Computed values

With PBEsol on HSE06 geometries, we obtain for the Zn_Sn defect in rutile SnO2 (charge -1, spin 1/2, about Cs symmetry, nucleus: Sn with 6 O at 2.00 to 2.13 Å, 2.13 Å from the atom with the most spin) (remark: the isotropic part lacks core polarization) a ¹¹⁹Sn isotropic hyperfine parameter of 159 MHz and an axial component b of the tin-119 hyperfine tensor (A∥ = A_iso + 2b) of 3.49 MHz.